First-principles data

r2SCAN+rVV10 run on GST-427 [R-3m, No. 166] finished: atomic volume = 28.9 Å3/atom
DFT-r2SCAN run on Al2Ga4As3Sb3 [P3m1, No. 156] finished: lattice parameter along the a axis = 4.184 Å, cell length c = 20.53 Å, crystal density = 4.924 g cm⁻³, nearest-neighbor distance averaged over all atoms = 2.519 Å
EAM (force field) run on Cu3Ag [P63/mmc] finished: K0 = 111 GPa
DFT (LDA) run on GaAgSe2O8 [C2/m, No. 12], +2.4% strain applied along the [001] axis finished: calculated smallest valence-to-conduction band gap at the same k-point = 1.509 eV